Computed values

formula; case; functional; remark; result
breakup of surface-bound SiCl3 into an adsorbed SiCl2 fragment and one chlorine adatom on the scandium/silicon-terminated (010) face of ScSi (c the shortest axis, b the longest); -; rev-vdW-DF2; "not checked against measurements; the program warned about an electronic state"; ΔE_rxn (species adsorbed separately) -1.28 eV
reaction MoO(PhMe)* → MoO* + PhMe* on Mo(110); -; r2SCAN+rVV10//rev-vdW-DF2; this method puts whole depositions too far uphill; ΔE_rxn (species adsorbed separately) 0.33 eV
the reaction SiHCl2* → SiHCl* + Cl* on Si-terminated NiSi2(111); -; r2SCAN+rVV10//rev-vdW-DF2; not checked against measurements; ΔE_rxn (species adsorbed separately) 0.00 eV
reaction N2H4* + Cl* → NH2NH* + HCl* on the W(110) surface; -; rev-vdW-DF2; not checked against measurements; ΔE_rxn (species adsorbed separately) 1.04 eV
dissociation step *Al(CH3)3Cl → *Al(CH3)2Cl + *CH3 on the Al-terminated (001) facet of theta-phase CuAl2; -; optB88-vdW//rev-vdW-DF2; this method puts whole depositions too far uphill; ΔE_rxn (species adsorbed separately) -0.53 eV
amorphous Si3N4 with 4.3 NH2 and 4.3 NH per nm²; "reaction Ru(dmbd)(CO)3 → Ru(dmbd)(CO)2* + CO (Ru(dmbd)(CO)3 = tricarbonyl(2,3-dimethylbutadiene)ruthenium) at a full inhibitor layer of butanal (bound by butanal → C4H8O*; 0.9 per nm²), 1.16 nm² cell"; optB88-vdW//r2SCAN+rVV10; "not checked against measurements; a spectator ligand has slipped on or left its metal; its edge-sharing tetrahedra may be unusually reactive; one patch of a glass that a learned potential made; the slab has a lower form"; reaction energy from the separated reactants to the separated products 1.12 eV
clean (0001) facet of Ru; "reaction [C4H9S]* + Hf(NO3)4 → NO3* + [C4H9S]Hf(NO3)3 at a full inhibitor layer of butanethiol (bound by BuSH → C4H9S* + ½ H2; 5.7 per nm²), less one molecule per cell,, lateral cell area: 1.57 nm²"; optB88-vdW//r2SCAN+rVV10; not checked against measurements; reaction energy from the separated reactants to the separated products 1.83 eV
CH2C* dissociation into CH2* and C* on the Al/Ir-terminated IrAl(110) surface; -; optB88-vdW//rev-vdW-DF2; not checked against measurements; ΔE_rxn (species adsorbed separately) 1.16 eV